Computed values

According to r2SCAN, the (211) Be₂PH surface (I4̄2d) (remark: perhaps lowered by a distortion) has a surface formation energy of 0.17 J m⁻². At the r2SCAN level, the (021) Sc₃BaTe₆ surface (C2/m) shows a surface formation energy of 0.34 J m⁻². According to PBEsol, the (101) surface of LiRhCuSb (P4/nmm) has a surface formation energy of 1.01 J m⁻². At the r2SCAN level, the (0001) Rh₃Ni₂Y₅ surface (R3̄m) shows a surface formation energy of 1.32 J m⁻².